Computed values

## Ni3Rh2 in Immm, orthorhombic
r²SCAN results
lowest ω_opt(Γ) (< 0 if imaginary): 107.3 cm^-1